Calculated properties

[MACE-MPA-0 (machine-learned potential)] tin dioxide (space group P3₁21, trigonal): formation energy = -1.48 eV/atom; vs measured: SnO2 (rutile, P42/mnm): formation enthalpy -138.8 kcal/mol, or -2.006 eV/atom
[PBE] C₂Hf₂NZr (space group I4mm, tetragonal): formation energy = -1.28 eV/atom
[PBE] NiAl2B6 (space group C2/m) (remark: doubtful: it includes the strain energy of another functional's geometry): formation energy = -0.03 eV/atom
[PBE] Al₂N₇Sc₄Y (space group I4mm, tetragonal), -2.4% (100) biaxial strain, out-of-plane dimension fixed: mean distance to the nearest neighbour = 2.083 Å, shortest distance from N to its first shell of neighbours = 1.996 Å, longest distance from N to its first shell of neighbours = 2.372 Å
[MACE-MPA-0 (machine-learned potential)] BeZn2 (space group Amm2): bulk modulus = 87 GPa
[PBE] Pd2Ni2SiGe3 (space group Pm), +3.6% biaxial strain in the (001) plane: density of states within about 0.2 eV of the Fermi level = 0.299 states/eV per atom, energy relative to the unstrained cell = 18.16 meV/atom, mean in-plane stress, positive in tension = 5.104 GPa
[TPSS] WN (space group Fm-3m) (remark: doubtful: it includes the strain energy of another functional's geometry): energy relative to the I4/mmm structure = 321.0 meV/atom
[PBE] MgZnO2 (space group Cm), +4.5% uniaxial strain along [001]: lattice constant a = 10.61 Å, lattice constant b = 6.490 Å, lattice constant c = 8.073 Å, density = 4.064 g/cm³, mean distance to the nearest neighbour = 1.998 Å, shortest distance from Zn to its first shell of neighbours = 2.008 Å
[LAK] NiAs-type molybdenum mononitride (space group P6₃/mmc, hexagonal) (remark: doubtful: it includes the strain energy of another functional's geometry): formation energy = -0.38 eV/atom; vs measured: MoN (phase not stated): formation enthalpy -0.369 eV/atom
[PW91] AuRbSe (space group Cmcm, orthorhombic), +1.6% (100) biaxial strain: calculated band gap = 1.74 eV
[PET-MAD-S 1.6 (machine-learned potential)] TiTaNb2N4 (space group P3m1) (remark: without LO-TO splitting): highest zone-center phonon frequency = 688 cm-1
[PBEsol] CS₄Sn (space group C2/m, monoclinic): hole mass (harmonic mean over directions) = 0.200 m_e
[HSE06] ordered AlP₀.₅As₀.₅ (space group P3m1, trigonal): calculated band gap = 2.34 eV
[LDA (VWN)] ordered InCl₀.₅I₀.₅ (space group Amm2, orthorhombic): hole mass (harmonic mean over directions) = 0.321 m_e
[PBE+D3(BJ)] CdI2-type hafnium diselenide, uniaxial strain ∥ [112̄0]: -0.5% (remark: without LO-TO splitting): highest zone-center phonon frequency = 221 cm-1
[LDA] ordered Hf₀.₂₅Ti₀.₇₅O₂ (space group C222, orthorhombic), uniaxial strain ∥ [100]: +0.75% (remark: doubtful): hole mass (harmonic mean over directions) = 2.215 m_e